{"formula": "MgHf6Zr", "sg": "Amm2", "xc": "r²SCAN", "Fermi-level DOS projected onto Hf 5d orbitals (per eV per Hf atom)": 0.55, "Fermi-level DOS projected onto Zr 4d orbitals (per eV per Zr atom)": 0.75}
{"formula": "YPdGa4", "sg": "Cmcm", "xc": "r²SCAN", "Fermi-level DOS projected onto Y 4d orbitals (per eV per Y atom)": 0.41, "Fermi-level DOS projected onto Pd 4d orbitals (per eV per Pd atom)": 0.14, "Fermi-level DOS projected onto Ga 4s orbitals (per eV per Ga atom)": 0.044, "Fermi-level DOS projected onto Ga 4p orbitals (per eV per Ga atom)": 0.19}
{"formula": "Sc2ZrCo9", "sg": "R-3m", "xc": "r²SCAN", "Fermi-level DOS projected onto Sc 3d orbitals (per eV per Sc atom)": 0.48, "Fermi-level DOS projected onto Zr 4d orbitals (per eV per Zr atom)": 0.84, "Fermi-level DOS projected onto Co 3d orbitals (per eV per Co atom)": 1.11}
{"formula": "RhGa2", "sg": "Pnma", "xc": "r²SCAN", "Fermi-level DOS projected onto Rh 4d orbitals (per eV per Rh atom)": 0.23, "Fermi-level DOS projected onto Ga 4s orbitals (per eV per Ga atom)": 0.026, "Fermi-level DOS projected onto Ga 4p orbitals (per eV per Ga atom)": 0.12}
{"formula": "Cu2Au3Zn4", "sg": "C2/m", "xc": "r²SCAN", "Fermi-level DOS projected onto Cu 3d orbitals (per eV per Cu atom)": 0.10, "Fermi-level DOS projected onto Au 5d orbitals (per eV per Au atom)": 0.061, "Fermi-level DOS projected onto Zn 3d orbitals (per eV per Zn atom)": 0.006}
{"formula": "YAuP2", "sg": "P4/nmm", "xc": "r²SCAN", "Fermi-level DOS projected onto Y 4d orbitals (per eV per Y atom)": 0.13, "Fermi-level DOS projected onto Au 5d orbitals (per eV per Au atom)": 0.071, "Fermi-level DOS projected onto P 3p orbitals (per eV per P atom)": 0.29}
{"formula": "LaNiZn2", "sg": "Cmcm", "xc": "r²SCAN", "Fermi-level DOS projected onto La 5d orbitals (per eV per La atom)": 0.63, "Fermi-level DOS projected onto La 4f orbitals (per eV per La atom)": 0.092, "Fermi-level DOS projected onto Ni 3d orbitals (per eV per Ni atom)": 0.32, "Fermi-level DOS projected onto Zn 3d orbitals (per eV per Zn atom)": 0.009}
{"formula": "Mg2Hf3Pt3", "sg": "P63/mcm", "xc": "r²SCAN", "Fermi-level DOS projected onto Hf 5d orbitals (per eV per Hf atom)": 0.79, "Fermi-level DOS projected onto Pt 5d orbitals (per eV per Pt atom)": 0.15}
{"formula": "PtCu4Au", "sg": "Pmmm", "xc": "r²SCAN", "Fermi-level DOS projected onto Pt 5d orbitals (per eV per Pt atom)": 0.34, "Fermi-level DOS projected onto Cu 3d orbitals (per eV per Cu atom)": 0.12, "Fermi-level DOS projected onto Au 5d orbitals (per eV per Au atom)": 0.065}
{"formula": "Ba6PtAu2In", "sg": "R3", "xc": "r²SCAN", "Fermi-level DOS projected onto Ba 5d orbitals (per eV per Ba atom)": 0.73, "Fermi-level DOS projected onto Pt 5d orbitals (per eV per Pt atom)": 0.043, "Fermi-level DOS projected onto Au 5d orbitals (per eV per Au atom)": 0.023, "Fermi-level DOS projected onto In 5s orbitals (per eV per In atom)": 0.053, "Fermi-level DOS projected onto In 5p orbitals (per eV per In atom)": 1.05}
{"formula": "Zn5Ga6", "sg": "C2/m", "xc": "r²SCAN", "Fermi-level DOS projected onto Zn 3d orbitals (per eV per Zn atom)": 0.009, "Fermi-level DOS projected onto Ga 4s orbitals (per eV per Ga atom)": 0.071, "Fermi-level DOS projected onto Ga 4p orbitals (per eV per Ga atom)": 0.28}
{"formula": "Sc2HfCu4Ge4", "sg": "Immm", "xc": "r²SCAN", "Fermi-level DOS projected onto Sc 3d orbitals (per eV per Sc atom)": 0.44, "Fermi-level DOS projected onto Hf 5d orbitals (per eV per Hf atom)": 0.66, "Fermi-level DOS projected onto Cu 3d orbitals (per eV per Cu atom)": 0.072, "Fermi-level DOS projected onto Ge 4s orbitals (per eV per Ge atom)": 0.013, "Fermi-level DOS projected onto Ge 4p orbitals (per eV per Ge atom)": 0.16}
{"formula": "Mg2Pd2Si", "sg": "C2/c", "xc": "r²SCAN", "Fermi-level DOS projected onto Pd 4d orbitals (per eV per Pd atom)": 0.17, "Fermi-level DOS projected onto Si 3p orbitals (per eV per Si atom)": 0.55}
{"formula": "EuPtCd", "sg": "Pnma", "xc": "r²SCAN", "Fermi-level DOS projected onto Eu 5d orbitals (per eV per Eu atom)": 0.44, "Fermi-level DOS projected onto Eu 4f orbitals (per eV per Eu atom)": 0.62, "Fermi-level DOS projected onto Pt 5d orbitals (per eV per Pt atom)": 0.14, "Fermi-level DOS projected onto Cd 4d orbitals (per eV per Cd atom)": 0.006}
{"formula": "YbTa2B6", "sg": "P6/mmm", "xc": "r²SCAN", "Fermi-level DOS projected onto Yb 5d orbitals (per eV per Yb atom)": 0.24, "Fermi-level DOS projected onto Yb 4f orbitals (per eV per Yb atom)": 1.10, "Fermi-level DOS projected onto Ta 5d orbitals (per eV per Ta atom)": 0.34, "Fermi-level DOS projected onto B 2p orbitals (per eV per B atom)": 0.073}
{"formula": "Mg4PtSn3", "sg": "P4/mmm", "xc": "r²SCAN", "Fermi-level DOS projected onto Pt 5d orbitals (per eV per Pt atom)": 0.28, "Fermi-level DOS projected onto Sn 5s orbitals (per eV per Sn atom)": 0.085, "Fermi-level DOS projected onto Sn 5p orbitals (per eV per Sn atom)": 0.43}
{"formula": "BaAu2GaAl", "sg": "P4/nmm", "xc": "r²SCAN", "Fermi-level DOS projected onto Ba 5d orbitals (per eV per Ba atom)": 0.74, "Fermi-level DOS projected onto Au 5d orbitals (per eV per Au atom)": 0.10, "Fermi-level DOS projected onto Ga 4s orbitals (per eV per Ga atom)": 0.050, "Fermi-level DOS projected onto Ga 4p orbitals (per eV per Ga atom)": 0.67, "Fermi-level DOS projected onto Al 3p orbitals (per eV per Al atom)": 0.85}
{"formula": "Sr2Ca3Si7", "sg": "P-62m", "xc": "r²SCAN", "Fermi-level DOS projected onto Sr 4d orbitals (per eV per Sr atom)": 0.25, "Fermi-level DOS projected onto Ca 3d orbitals (per eV per Ca atom)": 0.26, "Fermi-level DOS projected onto Si 3p orbitals (per eV per Si atom)": 0.15}
{"formula": "PdAu2", "sg": "C2/m", "xc": "r²SCAN", "Fermi-level DOS projected onto Pd 4d orbitals (per eV per Pd atom)": 0.30, "Fermi-level DOS projected onto Au 5d orbitals (per eV per Au atom)": 0.11}
{"formula": "La2PtZn", "sg": "Amm2", "xc": "r²SCAN", "Fermi-level DOS projected onto La 5d orbitals (per eV per La atom)": 1.05, "Fermi-level DOS projected onto La 4f orbitals (per eV per La atom)": 0.11, "Fermi-level DOS projected onto Pt 5d orbitals (per eV per Pt atom)": 0.12, "Fermi-level DOS projected onto Zn 3d orbitals (per eV per Zn atom)": 0.010}
{"formula": "Cu7Au3Ga4", "sg": "C2/m", "xc": "r²SCAN", "Fermi-level DOS projected onto Cu 3d orbitals (per eV per Cu atom)": 0.10, "Fermi-level DOS projected onto Au 5d orbitals (per eV per Au atom)": 0.099, "Fermi-level DOS projected onto Ga 4s orbitals (per eV per Ga atom)": 0.088, "Fermi-level DOS projected onto Ga 4p orbitals (per eV per Ga atom)": 0.40}
{"formula": "LaNi5Si2", "sg": "Immm", "xc": "r²SCAN", "Fermi-level DOS projected onto La 5d orbitals (per eV per La atom)": 0.42, "Fermi-level DOS projected onto La 4f orbitals (per eV per La atom)": 0.049, "Fermi-level DOS projected onto Ni 3d orbitals (per eV per Ni atom)": 0.50, "Fermi-level DOS projected onto Si 3p orbitals (per eV per Si atom)": 0.32}
{"formula": "Tb10B2Br15", "sg": "P-1", "xc": "r2SCAN+rVV10", "Fermi-level DOS projected onto Tb 5d orbitals (per eV per Tb atom)": 0.73, "Fermi-level DOS projected onto B 2p orbitals (per eV per B atom)": 0.022, "Fermi-level DOS projected onto Br 4p orbitals (per eV per Br atom)": 0.029}
{"formula": "Y4Pd12P", "sg": "Im-3m", "xc": "r²SCAN", "Fermi-level DOS projected onto Y 4d orbitals (per eV per Y atom)": 0.15, "Fermi-level DOS projected onto Pd 4d orbitals (per eV per Pd atom)": 0.11, "Fermi-level DOS projected onto P 3p orbitals (per eV per P atom)": 0.45}
{"formula": "Sc3CrFe8", "sg": "R3m", "xc": "r²SCAN", "Fermi-level DOS projected onto Sc 3d orbitals (per eV per Sc atom)": 0.50, "Fermi-level DOS projected onto Cr 3d orbitals (per eV per Cr atom)": 0.75, "Fermi-level DOS projected onto Fe 3d orbitals (per eV per Fe atom)": 0.70}
{"formula": "Hf6NiRu5", "sg": "Immm", "xc": "r²SCAN", "Fermi-level DOS projected onto Hf 5d orbitals (per eV per Hf atom)": 0.21, "Fermi-level DOS projected onto Ni 3d orbitals (per eV per Ni atom)": 0.35, "Fermi-level DOS projected onto Ru 4d orbitals (per eV per Ru atom)": 0.13}
{"formula": "LaPd6Al4", "sg": "P-6m2", "xc": "r²SCAN", "Fermi-level DOS projected onto La 5d orbitals (per eV per La atom)": 0.97, "Fermi-level DOS projected onto La 4f orbitals (per eV per La atom)": 0.082, "Fermi-level DOS projected onto Pd 4d orbitals (per eV per Pd atom)": 0.24, "Fermi-level DOS projected onto Al 3p orbitals (per eV per Al atom)": 0.49}
{"formula": "Ti2Fe12P7", "sg": "P-6", "xc": "r²SCAN", "Fermi-level DOS projected onto Ti 3d orbitals (per eV per Ti atom)": 0.43, "Fermi-level DOS projected onto Fe 3d orbitals (per eV per Fe atom)": 0.41, "Fermi-level DOS projected onto P 3p orbitals (per eV per P atom)": 0.041}
{"formula": "Ti10CoSnSb4", "sg": "I422", "xc": "r²SCAN", "Fermi-level DOS projected onto Ti 3d orbitals (per eV per Ti atom)": 0.99, "Fermi-level DOS projected onto Co 3d orbitals (per eV per Co atom)": 0.59, "Fermi-level DOS projected onto Sn 5s orbitals (per eV per Sn atom)": 0.009, "Fermi-level DOS projected onto Sn 5p orbitals (per eV per Sn atom)": 0.13, "Fermi-level DOS projected onto Sb 5s orbitals (per eV per Sb atom)": 0.006, "Fermi-level DOS projected onto Sb 5p orbitals (per eV per Sb atom)": 0.054}
{"formula": "RhCuGa6", "sg": "Cmmm", "xc": "r²SCAN", "Fermi-level DOS projected onto Rh 4d orbitals (per eV per Rh atom)": 0.49, "Fermi-level DOS projected onto Cu 3d orbitals (per eV per Cu atom)": 0.15, "Fermi-level DOS projected onto Ga 4s orbitals (per eV per Ga atom)": 0.063, "Fermi-level DOS projected onto Ga 4p orbitals (per eV per Ga atom)": 0.33}
{"formula": "Y2FeNiC", "sg": "P4/mmm", "xc": "r²SCAN", "Fermi-level DOS projected onto Y 4d orbitals (per eV per Y atom)": 0.51, "Fermi-level DOS projected onto Fe 3d orbitals (per eV per Fe atom)": 0.48, "Fermi-level DOS projected onto Ni 3d orbitals (per eV per Ni atom)": 0.57, "Fermi-level DOS projected onto C 2p orbitals (per eV per C atom)": 0.20}
{"formula": "V10Ga6C", "sg": "P-31m", "xc": "r²SCAN", "Fermi-level DOS projected onto V 3d orbitals (per eV per V atom)": 0.95, "Fermi-level DOS projected onto Ga 4s orbitals (per eV per Ga atom)": 0.012, "Fermi-level DOS projected onto Ga 4p orbitals (per eV per Ga atom)": 0.12, "Fermi-level DOS projected onto C 2p orbitals (per eV per C atom)": 0.034}